Computed values

wurtzite aluminum nitride [P63mc, No. 186], Mg_{Al}–Ge_{Al} complex, charge +1, spin 1/2, about Cs symmetry, nucleus: N with 3 Al at 1.91 Å and 1 Mg at 2.20 Å, with the most spin by HSE06 -> isotropic part of the nitrogen-14 hyperfine tensor 16.7 MHz, ¹⁴N anisotropic hyperfine constant b (A∥ = a + 2b) 30.9 MHz, ¹⁴N NQCC 5.18 MHz, asymmetry parameter η 0.00, integrated spin magnetization in the atom's Voronoi volume 0.651 electrons, s-orbital spin population in the atom's PAW sphere 0.014 electrons